Sc3As2S in Immm, orthorhombic
functional: r²SCAN
ΔHf: -1.8 eV/atom

HfGaGe in Cmcm, orthorhombic
functional: r²SCAN
modulus of rigidity (G): 75.6 GPa
Young's modulus (Y): 187 GPa